Computed values

scalar-relativistic CCSD(T) gives an isolated neutral He–Ir atom pair (lowest electronic state found, relative to the separate atoms) (remark: not checked against measurements) an interaction potential at an internuclear distance of 0.35 Å of 693.5 eV, an interaction potential at an internuclear distance of 0.4 Å of 488.6 eV, an interaction potential at an internuclear distance of 0.45 Å of 350.3 eV and an interaction potential at an internuclear distance of 0.5 Å of 254.8 eV.